Computed values

| Formula | Space group | Method | Result |
|---|---|---|---|
| Cs₂TaClF₆ | C2/m | r²SCAN shifted to the HSE06 gap | refractive index extrapolated to infinite wavelength 1.54; electronic part of the relative permittivity (ε_el) 2.36; 589 nm refractive index 1.55; optical anisotropy Δn in the long-wavelength limit 0.021; birefringence at a wavelength of 589 nm 0.022; Abbe number V_d 55 |
| Na3Dy2HoS6 | C2/m | r²SCAN shifted to the HSE06 gap | refractive index extrapolated to infinite wavelength 2.21; electronic part of the relative permittivity (ε_el) 4.90; 589 nm refractive index 2.32; optical anisotropy Δn in the long-wavelength limit 0.114; birefringence at a wavelength of 589 nm 0.141; Abbe number V_d 16 |
| CsHgIBr₂ | P2₁/m | r²SCAN+rVV10 shifted to the HSE06 gap | refractive index extrapolated to infinite wavelength 2.00; electronic part of the relative permittivity (ε_el) 4.01; 589 nm refractive index 2.10; optical anisotropy Δn in the long-wavelength limit 0.332; birefringence at a wavelength of 589 nm 0.412; Abbe number V_d 13 |
| C19H24N4O3 | P1 | r²SCAN+rVV10 shifted to the HSE06 gap | refractive index extrapolated to infinite wavelength 1.71; electronic part of the relative permittivity (ε_el) 2.94; 589 nm refractive index 1.75; optical anisotropy Δn in the long-wavelength limit 0.302; birefringence at a wavelength of 589 nm 0.351; Abbe number V_d 23 |
| BiGa3(BO3)4 | R32 | r²SCAN shifted to the HSE06 gap | refractive index extrapolated to infinite wavelength 1.89; electronic part of the relative permittivity (ε_el) 3.58; 589 nm refractive index 1.92; optical anisotropy Δn in the long-wavelength limit 0.074; birefringence at a wavelength of 589 nm 0.079; Abbe number V_d 43 |
| Tl2HgPdF6 | Fm-3m | r²SCAN shifted to the HSE06 gap | refractive index extrapolated to infinite wavelength 1.97; electronic part of the relative permittivity (ε_el) 3.87; 589 nm refractive index 2.09; energy at which direct absorption first reaches 1 per micrometre 2.65 eV; calculated absorption onset relative to the band gap 0.46 eV; energy at which direct absorption first reaches 10 per micrometre 3.06 eV |
| Al₂SeS₂ | I4₁md | r²SCAN+rVV10 shifted to the HSE06 gap | refractive index extrapolated to infinite wavelength 2.16; electronic part of the relative permittivity (ε_el) 4.67; 589 nm refractive index 2.24; optical anisotropy Δn in the long-wavelength limit 0.008; birefringence at a wavelength of 589 nm 0.007; Abbe number V_d 21 |
| TlMnBr6 | C2/m | r²SCAN+U+rVV10 shifted to the HSE06 gap | refractive index extrapolated to infinite wavelength 2.58; electronic part of the relative permittivity (ε_el) 6.66; 589 nm refractive index 2.62; optical anisotropy Δn in the long-wavelength limit 0.249; birefringence at a wavelength of 589 nm 1.111; energy at which direct absorption first reaches 1 per micrometre 1.27 eV |
| C₁₀H₈Cl₂I₂N₂Pt | C2/c | r²SCAN+rVV10 shifted to the HSE06 gap | refractive index extrapolated to infinite wavelength 1.96; electronic part of the relative permittivity (ε_el) 3.84; 589 nm refractive index 2.03; optical anisotropy Δn in the long-wavelength limit 0.339; birefringence at a wavelength of 589 nm 0.385; Abbe number V_d 20 |
| Cs₂CeBi₂S₆ | C2/m | r²SCAN+rVV10 shifted to the HSE06 gap | refractive index extrapolated to infinite wavelength 2.45; electronic part of the relative permittivity (ε_el) 5.99; 589 nm refractive index 2.67; optical anisotropy Δn in the long-wavelength limit 0.274; birefringence at a wavelength of 589 nm 0.432; energy at which direct absorption first reaches 1 per micrometre 2.41 eV |
| Tl₃CeCl₇ | Cm | r²SCAN+rVV10 shifted to the HSE06 gap | refractive index extrapolated to infinite wavelength 2.15; electronic part of the relative permittivity (ε_el) 4.60; 589 nm refractive index 2.88; optical anisotropy Δn in the long-wavelength limit 0.084; birefringence at a wavelength of 589 nm 0.596; energy at which direct absorption first reaches 1 per micrometre 1.96 eV |
| NaPu(HF₂)₂F₂ | P2₁/c | r²SCAN shifted to the HSE06 gap | refractive index extrapolated to infinite wavelength 1.44; electronic part of the relative permittivity (ε_el) 2.06; 589 nm refractive index 1.44; optical anisotropy Δn in the long-wavelength limit 0.049; birefringence at a wavelength of 589 nm 0.049; Abbe number V_d 84 |
| W3Te2S4 | P3m1 | r²SCAN+rVV10 shifted to the HSE06 gap | refractive index extrapolated to infinite wavelength 3.66; electronic part of the relative permittivity (ε_el) 13.4; 589 nm refractive index 3.80; optical anisotropy Δn in the long-wavelength limit 0.904; birefringence at a wavelength of 589 nm 0.660; energy at which direct absorption first reaches 1 per micrometre 1.15 eV |
| BiAl(BO₃)₂ | C2 | r²SCAN shifted to the HSE06 gap | refractive index extrapolated to infinite wavelength 1.72; electronic part of the relative permittivity (ε_el) 2.96; 589 nm refractive index 1.74; optical anisotropy Δn in the long-wavelength limit 0.104; birefringence at a wavelength of 589 nm 0.110; Abbe number V_d 41 |
| K₃Ho₂YO₆ | C2/m | r²SCAN shifted to the HSE06 gap | refractive index extrapolated to infinite wavelength 1.80; electronic part of the relative permittivity (ε_el) 3.23; 589 nm refractive index 1.82; optical anisotropy Δn in the long-wavelength limit 0.068; birefringence at a wavelength of 589 nm 0.073; Abbe number V_d 44 |
| KAgTeCl6 | P312 | r²SCAN+rVV10 shifted to the HSE06 gap | refractive index extrapolated to infinite wavelength 1.95; electronic part of the relative permittivity (ε_el) 3.81; 589 nm refractive index 2.04; optical anisotropy Δn in the long-wavelength limit 0.052; birefringence at a wavelength of 589 nm 0.070; Abbe number V_d 14 |
| TlTiSbO₄ | P2₁/m | r²SCAN+rVV10 shifted to the HSE06 gap | refractive index extrapolated to infinite wavelength 2.15; electronic part of the relative permittivity (ε_el) 4.61; 589 nm refractive index 2.23; optical anisotropy Δn in the long-wavelength limit 0.050; birefringence at a wavelength of 589 nm 0.060; Abbe number V_d 19 |
| NaZn₂GaO₄ | I4̄2m | r²SCAN shifted to the HSE06 gap | refractive index extrapolated to infinite wavelength 1.81; electronic part of the relative permittivity (ε_el) 3.28; 589 nm refractive index 1.86; optical anisotropy Δn in the long-wavelength limit 0.005; birefringence at a wavelength of 589 nm 0.002; Abbe number V_d 21 |
| SrPb3F8 | I4/mmm | r²SCAN shifted to the HSE06 gap with spin–orbit coupling | refractive index extrapolated to infinite wavelength 1.75; electronic part of the relative permittivity (ε_el) 3.06; 589 nm refractive index 1.78; optical anisotropy Δn in the long-wavelength limit 0.000; birefringence at a wavelength of 589 nm 0.000; Abbe number V_d 35 |
| C₁₈H₁₆CuNa₂O₁₆ | P1̄ | r²SCAN+rVV10 shifted to the HSE06 gap | refractive index extrapolated to infinite wavelength 1.72; electronic part of the relative permittivity (ε_el) 2.95; 589 nm refractive index 1.75; optical anisotropy Δn in the long-wavelength limit 0.289; birefringence at a wavelength of 589 nm 0.327; Abbe number V_d 27 |
| Ca₄SnS₅ | I4 | r²SCAN shifted to the HSE06 gap | refractive index extrapolated to infinite wavelength 2.52; electronic part of the relative permittivity (ε_el) 6.36; 589 nm refractive index 3.03; optical anisotropy Δn in the long-wavelength limit 0.317; birefringence at a wavelength of 589 nm 1.208; energy at which direct absorption first reaches 1 per micrometre 2.34 eV |
| Rb₂KMn₂F₇ | I4/mmm | r²SCAN+U shifted to the HSE06 gap | refractive index extrapolated to infinite wavelength 1.47; electronic part of the relative permittivity (ε_el) 2.17; 589 nm refractive index 1.48; optical anisotropy Δn in the long-wavelength limit 0.001; birefringence at a wavelength of 589 nm 0.001; Abbe number V_d 78 |
| Mg₂PaN₃ | Immm | r²SCAN shifted to the HSE06 gap | refractive index extrapolated to infinite wavelength 2.53; electronic part of the relative permittivity (ε_el) 6.38; 589 nm refractive index 2.65; optical anisotropy Δn in the long-wavelength limit 0.174; birefringence at a wavelength of 589 nm 0.193; Abbe number V_d 15 |
| MoTe₄Br | P1̄ | r²SCAN+rVV10 shifted to the HSE06 gap | refractive index extrapolated to infinite wavelength 3.37; electronic part of the relative permittivity (ε_el) 11.4; 589 nm refractive index 4.27; optical anisotropy Δn in the long-wavelength limit 0.488; birefringence at a wavelength of 589 nm 1.007; energy at which direct absorption first reaches 1 per micrometre 1.40 eV |